DFT results

r2SCAN+rVV10 predicts that ZrO2:(Sr,Ta) in the polar Pca2₁ phase, on 6.25% and 12.5% of cation sites respectively (stress-free, one quasi-random Zr26Ta4Sr2O64 cell, single domain, axis 1 the long one and 3 along the polarization as counted from fluorite) (remark: not checked against measurements) has a 33 component of the piezoelectric strain tensor d of -1.1 pm/V, a 31 component of the piezoelectric strain tensor d of -4.8 pm/V, a 32 component of the piezoelectric strain tensor d of -4.0 pm/V, a 15 component of the piezoelectric strain tensor d of -2.3 pm/V, a 24 component of the piezoelectric strain tensor d of 12.5 pm/V and a substrate-clamped piezoelectric response d33,f along c of -3.75 pm/V.